Simulation summary

compound, method, remark, reaction energy for dissociation at 0 K [eV]
gas-phase dissociation AlMe2(CH2tBu)⁻ → AlMe(CH2tBu)⁻ + CH3, ωB97M-V//ωB97X-D3(BJ), not checked against measurements; the ion is at best metastable, 2.47
gas-phase dissociation AuMe(N2)⁺ → Au(N2)⁺ (rearranged) + CH3, ωB97M-V//ωB97X-D3(BJ), not checked against measurements, 1.99